With DFT (r2SCAN), we obtain for the neutral point defect V(Sn) (next to 4 Si) in SnGe2Si4 (Imm2, No. 44) (28-atom simulation cell) a maximum host-atom displacement of 2.744 Å.
With hybrid DFT (HSE06), we obtain for the neutral point defect B(i) in Hf3Zr3In (P63/m, No. 176) (28-atom simulation cell) an average DOS within approximately ±0.4 eV of the Fermi level of 0.637 states/eV per atom.